Computed values

Q: What does GFN1-xTB (tight binding) give for PtCo₃Si₄ (R3, No. 146)?
A: The bulk modulus is 147 GPa.

Q: What does SevenNet-l3i5 (machine-learned potential) give for In2O2Te (I4/mmm)?
A: The bulk modulus is 73 GPa.

Q: What does PET-OMat-S (machine-learned potential) give for GaSc₃N₄ (R-3m, No. 166) (at the lattice parameters of Sc₃InN₄)?
A: The bulk modulus is 145 GPa.

Task: estimate the r²SCAN result for zinc-blende GaSb.
Answer: bulk modulus 52 GPa
In experiments on GaSb (F-43m), the bulk modulus is 58 GPa (zincblende, low-temperature limit).

Task: estimate the PET-OMat-S (machine-learned potential) result for In5Al2P5Sb2 (R3m).
Answer: bulk modulus 54 GPa

Q: What does r²SCAN give for Pt₆FeMn (Fm-3m, No. 225)?
A: The bulk modulus is 236 GPa.

Q: What does PET-MAD-S 1.6 (machine-learned potential) give for PtKCsCl₃Br₃ (R3m, No. 160)?
A: The bulk modulus is 12 GPa.

Task: estimate the PBE+D3(BJ) result for α-quartz GeO₂.
Answer: bulk modulus 44 GPa
In the lab, it shows a bulk modulus of 30.5 GPa (quartz).

Task: estimate the SevenNet-0+D3(BJ) (machine-learned potential) result for Hg2Zn5STe6 (R3m).
Answer: bulk modulus 47 GPa

Q: What does PET-MAD-S 1.6 (machine-learned potential) give for Te (P4/mmm, No. 123)?
A: The bulk modulus is 48 GPa.
In experiments on Te (hexagonal, P3121), the bulk modulus is 23.02 GPa.

Task: estimate the SevenNet-0 (machine-learned potential) result for NbTaC₂ (P-3m1, No. 164).
Answer: bulk modulus 282 GPa

Task: estimate the MACE-MPA-0 (machine-learned potential) result for SnAgAu₂ (Amm2, No. 38).
Answer: bulk modulus 80 GPa

Task: estimate the GGA-PBEsol result for W2GeSi (P-6m2).
Answer: bulk modulus 224 GPa

Task: estimate the PBE+D3(BJ) result for gray selenium (Se).
Answer: bulk modulus 28 GPa
Experiment gives it a bulk modulus of 9.1 GPa (hexagonal, 298 K).

Task: estimate the SevenNet-l3i5 (machine-learned potential) result for AlZr₃Hf₃Ge (R-3, No. 148).
Answer: bulk modulus 108 GPa

Q: What does PET-MAD-S 1.6 (machine-learned potential) give for Mo₃NbN₄ (P2/m, No. 10)?
A: The bulk modulus is 288 GPa.